Simulation summary

crystal, space group, case, theory, remark, result
hexagonal Ti2MoC2Si, "P-6m2, no. 187", "substitutional nitrogen impurity at the carbon site (N_C) (next to 3 Mo and 3 Ti), 1 out of 16", r2SCAN+D3(BJ)-ATM, -, density of states N(E) averaged over approximately E_F ± 0.4 eV 0.396 states/eV per atom
orthorhombic EuAu2Ge2, "Fmmm, no. 69", -, SevenNet-l3i5 (machine-learned potential), -, mean atomic volume 21.6 Å3/atom
orthorhombic CuFe2S3, "Pnma, no. 62", -, DFT-HSE06, doubtful: it relaxed to a cell whose proportions differ from the given one's by over 8%, density of states N(E) averaged over approximately E_F ± 0.4 eV 0.274 states/eV per atom
BiPO4, Cmcm, "(100) surface, 10.5 Å film", PBEsol+D3(BJ), doubtful: it includes the strain energy of another functional's geometry, E_surf 0.72 J/m2
monoclinic ordered Mg0.5Hg0.5Se0.25S0.75, "Pm, no. 6", -, DFT-PBEsol, doubtful, total (electronic + ionic) dielectric constant 12.5
(11-20)-oriented trigonal Mg6Ir2Ag surface, "P-3m1, no. 164", 9.1 Å thin film, DFT-PBEsol, -, E_vac − E_F 3.95 eV
hexagonal MnPdNi, "P-6m2, no. 187", -, DFT-HSE06, -, computed band-gap energy 0.00 eV
SnTiNb2S8, C2, "sheet, 2 layers", BEEF-vdW, -, conduction band minimum below the vacuum level 5.64 eV
(110)-oriented cubic Mn2FeGa surface, -, 4.0 Å thin film, DFT (LDA), -, E_vac − E_F 4.47 eV
monoclinic Ta2V2C3, "C2/m, no. 12", -, PBEsol+DMFT, -, computed band-gap energy 0.00 eV
GeSi8C, R3m, "(11-20) surface, 5.6 Å film", optB88-vdW, doubtful: it includes the strain energy of another functional's geometry, E_surf 1.24 J/m2
tetragonal ZrGeO4, "I41/a, no. 88", -, DFT-r2SCAN, -, Hill-averaged shear modulus G_H 98.05 GPa; E_VRH 257.3 GPa; elastic constant C11 420.8 GPa; elastic constant C12 179.7 GPa; elastic constant C13 140.1 GPa; elastic constant C33 320.9 GPa
tetragonal NaLiS, "P4/nmm, no. 129", "substitutional lead impurity at the sodium site (Pb_Na), Pb doping level: 25%", MGGAC, -, total magnetization of the cell 0.992 Bohr magnetons; largest single-site spin moment (m_max) 0.331 Bohr magnetons
(010)-oriented monoclinic ordered Hf0.5Zr0.25Ti0.25N surface, "C2/m, no. 12", 7.9 Å thin film, DFT-r2SCAN, -, E_vac − E_F 3.36 eV
monoclinic Ag3PTe2S2, "Pc, no. 7", -, PET-OMat-S (machine-learned potential), -, Hill-averaged shear modulus G_H 10.95 GPa; E_VRH 28.88 GPa; frequency of the highest optical mode at Γ in the computed cell 504.5 1/cm; Voigt-Reuss-Hill Poisson ratio ν_VRH 0.319; longitudinal wave velocity of the polycrystalline aggregate 2.837 km/s; polycrystalline shear wave velocity 1.464 km/s
(100)-oriented monoclinic RbAuSeS2 surface, "C2/c, no. 15", 12.1 Å thin film, rev-vdW-DF2, doubtful: it includes the strain energy of another functional's geometry, E_surf 0.23 J/m2